First-principles data

HSE06+D3(BJ) run on C2H6S2 (P212121), +4.5% shear strain between [100] and [010] finished: computed band gap = 5.34 eV
evGW0@r2SCAN run on rhombohedral YIn₅AlN₇ (R3m), +1% biaxial strain in the (0001) plane finished: computed band gap = 1.23 eV
GGA-PBEsol run on tetragonal UNi₅Si₃ (P4/mmm) finished: computed band gap = 0.00 eV
B1WC run on tetragonal BaGe₂As₂ (P4₂mc) finished: computed band gap = 0.82 eV
OFR2 run on monoclinic Pd₅Sn (C2/m), on the lattice of Au5Sn finished: computed band gap = 0.00 eV
r²SCAN run on monoclinic Ag₇AuCd₂Sb (Cm) finished: computed band gap = 0.00 eV
r2SCAN+D3(BJ) run on orthorhombic CTe₂ (Pbcn) finished: computed band gap = 0.99 eV
MS2 run on rhombohedral RbYBiH (R3m), on the lattice of RbInBiH finished: computed band gap = 1.56 eV